Simulation summary

| crystal | symmetry | theory | remark | Ag$_{2}$CdGeTe$_{4}$–Ag$_{2}$CdGeS$_{4}$ mixing energy (I$\bar{4}$ endmembers as reference) [meV per atom] |
|---|---|---|---|---|
| Ag2CdGeTe3S | P1 | HSE | - | 18.03 |
| triclinic CdAg$_{2}$GeTeS$_{3}$ | P1 | r2SCAN+D3(BJ) | doubtful: it includes the strain energy of another functional's geometry | 19.00 |